V3Ni12Al in No. 187 by DFT (r2SCAN) -> shortest Ni–Ni bond length 2.46 Å, V–Ni nearest-neighbor distance 2.46 Å, Ni–Al nearest-neighbor distance 2.48 Å
Ca2Ga2Sn2O9 in No. 60 by DFT (r2SCAN) -> Ga–O nearest-neighbor distance 1.82 Å, Sn–O nearest-neighbor distance 2.02 Å, Ca–O nearest-neighbor distance 2.29 Å
SrZnBr4 in No. 88 by r2SCAN+rVV10 -> Zn–Br nearest-neighbor distance 2.42 Å, Sr–Br nearest-neighbor distance 3.11 Å
Rb3YbF6 in No. 14 by DFT (r2SCAN) -> Yb–F nearest-neighbor distance 2.14 Å, Rb–F nearest-neighbor distance 2.72 Å
EuGa in No. 12 by DFT (r2SCAN) -> shortest Ga–Ga bond length 2.62 Å, Eu–Ga nearest-neighbor distance 3.13 Å
FeGa2Cl6 in C2/c by r2SCAN+U+rVV10 -> Ga–Cl nearest-neighbor distance 2.16 Å, Fe–Cl nearest-neighbor distance 2.34 Å
La3SnSb in No. 65 by r2SCAN+rVV10 -> La–Sb nearest-neighbor distance 3.27 Å, La–Sn nearest-neighbor distance 3.27 Å
SrMoON2 in No. 1 by DFT (r2SCAN) -> Mo–N nearest-neighbor distance 1.74 Å, Mo–O nearest-neighbor distance 1.91 Å, Sr–O nearest-neighbor distance 2.50 Å
Cs2RhO3 in Cmcm by r2SCAN+rVV10 -> Rh–O nearest-neighbor distance 1.76 Å, Cs–O nearest-neighbor distance 2.95 Å
Mg2MnWO6 in No. 146 by r2SCAN+U -> W–O nearest-neighbor distance 1.88 Å, Mg–O nearest-neighbor distance 2.00 Å, Mn–O nearest-neighbor distance 2.06 Å
Ca3Cu2Ge3 in No. 63 by DFT (r2SCAN) -> Cu–Ge nearest-neighbor distance 2.49 Å, Ca–Ge nearest-neighbor distance 3.01 Å, Ca–Cu nearest-neighbor distance 3.03 Å
Ba8GaN2 in No. 12 by r2SCAN+rVV10 -> Ba–N nearest-neighbor distance 2.43 Å, Ba–Ga nearest-neighbor distance 3.34 Å